First-principles data

[r2SCAN meta-GGA] La₂NiPt₆Ge [C2/m]: bulk resistivity times mean free path along the axis where the product is largest = 30.0 ×10⁻¹⁶ Ω m²
[r2SCAN meta-GGA] Zr₃PdPt₂Zn₂In [Amm2]: bulk resistivity times mean free path along the axis where the product is largest = 38.8 ×10⁻¹⁶ Ω m²
[r2SCAN meta-GGA] La₂ZnScS₅ [Cmc2₁]: bulk resistivity times mean free path along the axis where the product is largest = 444 ×10⁻¹⁶ Ω m²
[r2SCAN meta-GGA] LuCrB₄ [Pbam]: bulk resistivity times mean free path along the axis where the product is largest = 310 ×10⁻¹⁶ Ω m²